- amorphous InGaZnO$_4$ (a-InGaZnO$_4$), O atom (neighbours Ga at 1.95 Å (which has 3 O), Ga at 1.96 Å (5 O), In at 2.06 Å (4 O); 2.37 Å from the defect) at an O vacancy (charge 0; the missing O was bonded to 2 In, 1 Ga and 1 Zn; nearest metals Ga at 1.4 Å, In at 2.0 Å, Zn at 2.5 Å, In at 2.7 Å and Zn at 3.2 Å): r²SCAN (remark: such values missed their lab check; a learned potential made the glass) quadrupole coupling C_Q of ¹⁷O 5.03 MHz, field-gradient asymmetry η 0.36